| formula | symmetry | method | remark | result |
|---|---|---|---|---|
| monoclinic Fe2NaS4V | Cm | r2SCAN+rVV10 | - | E_hull (compound itself excluded from the hull) 50 meV/atom |
| orthorhombic I6MnNb | Pnnm | r2SCAN+U+rVV10 | the magnetic order is undecided | magnetic moment per atom 0.5 μB/atom |
| cubic Mn3NOs | Pm-3m | DFT-r2SCAN | - | magnetic moment per atom 0.0 μB/atom |
| orthorhombic Bi2Cs2MgSr | Pccm | DFT-HSE06 | - | calculated smallest direct gap 1.36 eV |